{"compound": "NaCaScWO6", "space_group": "P21, No. 4", "method": "r2SCAN+U", "E_form [eV per atom]": -3.0}
{"compound": "BaZnAlF7", "space_group": "C2/c, No. 15", "method": "DFT (r2SCAN)", "E_form [eV per atom]": -3.6}
{"compound": "Fe7CrMo12O48", "space_group": "R3, No. 146", "method": "r2SCAN+U", "E_form [eV per atom]": -1.9}
{"compound": "Pb2MgTeO6", "space_group": "R-3, No. 148", "method": "r2SCAN+rVV10", "E_form [eV per atom]": -1.7}